Simulation summary

HSE06 on r²SCAN geometries predicts that GaN (space group F-43m, no. 216) (under [110] uniaxial tensile stress) (remark: on a coarse k-mesh that may miss the band edges) has a band gap at the r2SCAN maximum stress of 1.45 eV.
r²SCAN predicts that interstitial H in amorphous In-Al oxide (In:Al = 2:1) (charge +1, as a hydroxyl whose O is bonded to In at 2.25 Å, In at 2.29 Å, In at 2.41 Å, with the next O 2.54 Å from H) (remark: a learned potential made the glass; this method's wavenumbers just missed their lab check) has an O-H stretching frequency in the harmonic approximation of 3616 1/cm, an O-H bond length of 0.975 Å and a net Bader charge of H of 0.58 e.
G0W0@ωB97X-D3(BJ)//ωB97X-D3(BJ) gives gaseous MoCl5(AsH3) (name: (arsine)pentachloromolybdenum) (remark: not checked against measurements) a BE of occupied level 13 (levels counted from the highest, degeneracies grouped) of 14.8 eV, a BE of occupied level 14 (levels counted from the highest, degeneracies grouped) of 14.8 eV, a BE of occupied level 15 (levels counted from the highest, degeneracies grouped) of 22.2 eV, a BE of occupied level 16 (levels counted from the highest, degeneracies grouped) of 24.4 eV and a BE of occupied level 17 (levels counted from the highest, degeneracies grouped) of 25.2 eV.
ωB97M-V/SMD//B3LYP-D4 with 12 explicit outer waters gives the reaction [Cr(H₂O)₆]³⁺ + C₂H₄O₇P₂⁴⁻ = [Cr(C₂H₄O₇P₂)(H₂O)₄]⁻ + 2 H₂O in water (ligand, in any protonation state: 1-hydroxyethane-1,1-diphosphonate) (remark: this method missed its lab check; the method's mean absolute error on like measurements is 2.5 log units) a log10 of the association constant at 25 °C of 22.8 and a standard molar Gibbs energy of reaction at 25 °C of -129.9 kJ mol⁻¹.
rev-vdW-DF2 predicts that B* on Si-terminated ZrSi₂(021) (with c < a < b, 1.6 boron atoms per square nanometre, most stable binding site) (remark: this method missed its lab check on pure metals) has an adsorption energy of B relative to gas-phase BH₃ − 3/2 H₂ (negative = exothermic) of -0.77 eV.
HSE06 predicts that Si on C's site next to vanadium (V, which isn't a vacancy) on Si's site in 4H-SiC (space group P63mc) (4H polytype, charge -1, spin 1, on the quasi-cubic site of C and the quasi-cubic site of Si, about C3v symmetry, nucleus: Si with 3 C at 1.88 to 1.89 Å and 1 Si at 2.17 Å, 3.78 Å from the atom with the most spin, mean of 3 alike) (remark: the isotropic part lacks core polarization) has a ²⁹Si isotropic hyperfine coupling constant of -11.1 MHz and an A_dip(²⁹Si) (A∥ = A_iso + 2A_dip) of -0.87 MHz.
HSE06 ΔSCF on r²SCAN+rVV10 geometries predicts that an N atom (bonded to 2 C and Ta; one of 3 alike) of intact adsorbed Ta(NMe2)5 on dried non-crystalline SiO₂ with strained, surface-exposed Si and free OH at an areal density of 1.4 nm⁻² (coverage 0.69 × 10¹⁴ cm⁻²) (remark: its lab check passed, but had no case like this; one small patch, and a learned potential made the glass; the surface is metastable, as it has a lower form; at best metastable, as a reacted form is lower) has a BE(N 1s) relative to E_vac of the surface prior to adsorption (single-line experimental calibration) of 404.46 eV.
rev-vdW-DF2 on r²SCAN+rVV10 geometries predicts that the reaction Mg-O + H2 → Mg-H + H-O of one molecule with one Mg-O bond in MgSiO₃ in non-crystalline form (one typical site: 1.99 Å bond, attacked Mg with 5 O neighbors, leaving O with 1 Si and 2 Mg neighbors, angles to the bond 121° and 145°) (remark: barely checked against measurements; a learned potential made the glass; other bonds change too; probably about 0.2 eV too low, to judge by coupled cluster on molecules; the search is unsure in glasses with a metal; the attacked bond doesn't fully break; a higher saddle may lie on the way) has a saddle-point energy (isolated molecule + pristine glass taken as zero) of 2.05 eV and an energy barrier relative to the most stable pre-reaction complex at the bond of 1.75 eV.